Crystal & System & Theory & Remark & Result \\
\hline
amorphous indium-gallium oxide (3:1 In:Ga) & In atom (neighbours O at 2.09, 2.14, 2.14, 2.18, 2.19 and 2.47 Å; nearest metal In at 3.24 Å; 4.74 Å from the defect) at an O vacancy with one H 3.4 Å away (charge 0; as H on metal; the missing O was bonded to 2 In and 1 Ga; the metals nearest to the vacant site are In at 2.0 Å, In at 2.1 Å, In at 3.4 Å, In at 3.5 Å and In at 3.7 Å) & r2SCAN & not checked against measurements; a learned potential made the glass; this method's Ga and In couplings were 30 to 70% too small in two measured radicals; the isotropic part lacks core polarization; this form is never the stable one in HSE06 & isotropic ¹¹⁵In HFCC 60.5 MHz; smallest-magnitude principal value of the ¹¹⁵In hyperfine tensor 57.3 MHz; principal ¹¹⁵In hyperfine coupling constant of intermediate magnitude 58.1 MHz; principal hyperfine parameter A$_{ii}$ of ¹¹⁵In (largest in magnitude) 66.1 MHz \\
amorphous In-Ga-Zn-O (In:Ga:Zn = 1:1:2) & In atom (neighbours O at 2.02, 2.03, 2.09 and 2.13 Å; nearest metal Zn at 3.19 Å; 5.48 Å from the defect) at an O vacancy with one H 3.4 Å away (charge 0; as H on metal; the missing O was bonded to 1 Ga and 3 Zn; the metals nearest to the vacant site are Zn at 1.8 Å, Ga at 1.8 Å, Zn at 2.9 Å, Zn at 3.4 Å and Zn at 3.4 Å) & LAK on r2SCAN geometries & not checked against measurements; a learned potential made the glass; the isotropic part lacks core polarization; this form is never the stable one in HSE06 & isotropic ¹¹⁵In HFCC 38.4 MHz; smallest-magnitude principal value of the ¹¹⁵In hyperfine tensor 36.4 MHz; principal ¹¹⁵In hyperfine coupling constant of intermediate magnitude 36.7 MHz; principal hyperfine parameter A$_{ii}$ of ¹¹⁵In (largest in magnitude) 42.1 MHz \\
amorphous In-Ga-Zn-O (In:Ga:Zn = 2:1:3) & metal with the most spin at an O vacancy holding one H (charge 0; with one electron trapped on metals) & r2SCAN & not checked against measurements; a learned potential made the glass; this method's Ga and In couplings were 30 to 70% too small in two measured radicals; the isotropic part lacks core polarization; such forms are almost never the stable ones; most sites may ionize in a larger cell; some sites aren't minima in HSE06; some sites have a separate and much higher structure than the next lower charge's & ⟨A$_{iso}$(¹¹⁵In)⟩ over 6 sites where that is In 3223 MHz; Fermi-contact term of the ¹¹⁵In hyperfine interaction (lowest value among 6 sites where that atom is In) 1632 MHz; isotropic hyperfine coupling constant (hfcc) of indium-115, maximum for the 6 sites in which that atom is indium 5056 MHz; 1σ scatter of the indium-115 isotropic hyperfine interaction over 6 sites where that metal is In 1347 MHz \\
amorphous-phase InGaZnO$_{4}$ & In atom (neighbours O at 2.08, 2.10, 2.23, 2.26 and 2.28 Å; nearest metal Zn at 3.03 Å; 6.22 Å from the defect) at an O vacancy holding one H (charge 0; as H on metal; the missing O was bonded to 1 Ga and 2 Zn; nearest metals Ga at 1.9 Å, Zn at 1.9 Å, Zn at 2.2 Å, Zn at 3.4 Å and Ga at 3.8 Å) & r2SCAN & not checked against measurements; a learned potential made the glass; it may ionize in a larger cell; this method's Ga and In couplings were 30 to 70% too small in two measured radicals; the isotropic part lacks core polarization; this form is never the stable one in HSE06 & isotropic ¹¹⁵In HFCC 91.9 MHz; smallest-magnitude principal value of the ¹¹⁵In hyperfine tensor 91.5 MHz; principal ¹¹⁵In hyperfine coupling constant of intermediate magnitude 91.6 MHz; principal hyperfine parameter A$_{ii}$ of ¹¹⁵In (largest in magnitude) 92.6 MHz \\
amorphous In-Ga-Zn-O (In:Ga:Zn = 2:3:1) & In atom (neighbours O at 2.16, 2.17, 2.18, 2.20, 2.22 and 2.28 Å; nearest metal Ga at 3.24 Å; 5.4 Å from the defect) at an O vacancy holding one H (charge 0; as H on metal; the missing O was bonded to 2 In and 2 Ga; nearest metals Ga at 2.0 Å, Ga at 2.0 Å, In at 2.5 Å, In at 2.5 Å and In at 3.5 Å) & HSE06 on r2SCAN geometries & not checked against measurements; a learned potential made the glass; this method's Ga and In couplings were 30 to 70% too small in two measured radicals; the isotropic part lacks core polarization; this form is never the stable one in HSE06 & isotropic ¹¹⁵In HFCC 92.0 MHz; smallest-magnitude principal value of the ¹¹⁵In hyperfine tensor 88.0 MHz; principal ¹¹⁵In hyperfine coupling constant of intermediate magnitude 89.0 MHz; principal hyperfine parameter A$_{ii}$ of ¹¹⁵In (largest in magnitude) 98.0 MHz \\